Calculated properties

Compound, Space group, Method, Mean nearest-neighbour (NN) distance of sodium for a coordination number of 15 [angstrom], Mean nearest-neighbour (NN) distance of silver for a coordination number of 15 [angstrom]
monoclinic NaAgLi2H8N4, C2, PBEsol, 2.699, 2.662